* amorphous InZnO_x (In/Zn = 5/1), In atom (bonded to 5 O at 2.12 to 2.28 Å), defect-free, melt-quenched sample 1: r2SCAN with semicore states (remark: such values missed their lab check, which had only other elements; a learned potential made the glass; the sign means little, as η is near 1) ¹¹⁵In NQCC (C_Q) -219 MHz
* a-InGaZnO4 model prepared by cooling at 3 K/ps, In atom (bonded to 6 O; 3.92 Å from the defect) at an O vacancy (charge +2; the missing O was bonded to 3 In; nearest metals In at 1.9 Å, In at 2.3 Å, In at 2.3 Å, Ga at 3.0 Å and Ga at 3.5 Å): HSE06 on r2SCAN geometries (remark: such values missed their lab check, which had only other elements; a learned potential made the glass; the sign means little, as η is near 1) ¹¹⁵In NQCC (C_Q) -211 MHz
* amorphous In-Ga-Zn-O (In:Ga:Zn = 5:1:6), In atom (bonded to 4 O; 3.70 Å from the defect) at an O vacancy holding one H (charge +1; as H on metal; the missing O was bonded to 1 In, 1 Ga and 1 Zn; nearest metals Ga at 1.8 Å, In at 2.0 Å, Zn at 2.8 Å, In at 3.4 Å and Zn at 3.7 Å): LAK on r2SCAN geometries (remark: such values missed their lab check, which had only other elements; a learned potential made the glass; the sign means little, as η is near 1) ¹¹⁵In NQCC (C_Q) -177 MHz
* amorphous In-Ga-Zn-O (In:Ga:Zn = 4:2:3), In atom (bonded to 4 O and 2 H; to 5 O without the defect; 1.89 Å from the defect) at an O vacancy holding two H (charge 0; as two H on metals; the missing O was bonded to 3 In; nearest metals In at 1.9 Å, In at 2.2 Å, In at 2.3 Å, Zn at 2.9 Å and Zn at 3.2 Å): LAK on r2SCAN geometries (remark: such values missed their lab check, which had only other elements; a learned potential made the glass) ¹¹⁵In NQCC (C_Q) -262 MHz
* amorphous In-Ga-Zn-O (In:Ga:Zn = 5:1:3), In atom (bonded to 6 O; 2.59 Å from the defect) at interstitial H (charge -1; as a hydroxyl; nearest metals Zn at 2.4 Å, Ga at 2.5 Å, In at 2.6 Å, In at 2.7 Å and In at 2.8 Å): HSE06 on r2SCAN geometries (remark: such values missed their lab check, which had only other elements; a learned potential made the glass; metals trap two of the electrons, and in HSE06 such forms are almost never as stable as charge +1) ¹¹⁵In NQCC (C_Q) 197 MHz
* amorphous In-Ga-Zn-O (In:Ga:Zn = 1:1:2), In atom (bonded to 5 O at 2.03 to 2.50 Å), defect-free, melt-quenched sample 1: r2SCAN with semicore states (remark: such values missed their lab check, which had only other elements; a learned potential made the glass) ¹¹⁵In NQCC (C_Q) -233 MHz
* amorphous In-Ga-Zn oxide (In:Ga:Zn = 4:1:1), In atom (bonded to 5 O; to 6 O without the defect; 2.77 Å from the defect) at an O vacancy (charge +2; the missing O was bonded to 3 In and 1 Ga; nearest metals Ga at 1.6 Å, In at 2.1 Å, In at 2.5 Å, In at 2.8 Å and In at 3.3 Å): LAK on r2SCAN geometries (remark: such values missed their lab check, which had only other elements; a learned potential made the glass) ¹¹⁵In NQCC (C_Q) -121 MHz
* amorphous In2O3, In atom (bonded to 5 O at 2.05 to 2.30 Å), defect-free, quenched sample 3: r2SCAN with semicore states (remark: such values missed their lab check, which had only other elements; a learned potential made the glass) ¹¹⁵In NQCC (C_Q) -276 MHz